## Sr<sub>5</sub>Bi<sub>2</sub>Te<sub>2</sub>S<sub>6</sub> (space group No. 164)
r²SCAN+rVV10 results
magnetic moment per atom: 0.0 μ_B/atom

## Ti<sub>2</sub>Mn<sub>4</sub>Al<sub>3</sub> (space group No. 139)
DFT-r2SCAN results
magnetic moment per atom: 0.0 μ_B/atom

## Mn2SbO2(AsO4) (space group Pnma)
r²SCAN+U results
magnetic moment per atom: 0.0 μ_B/atom

## Mn<sub>3</sub>SnGe<sub>2</sub> (space group No. 191)
DFT-r2SCAN results
magnetic moment per atom: 0.0 μ_B/atom